Simulation summary

When La5RuSn3 in P63/mcm is calculated with r2SCAN (remark: the crystal is unstable), the energy given off on taking up H2 is 2.05 eV per molecule.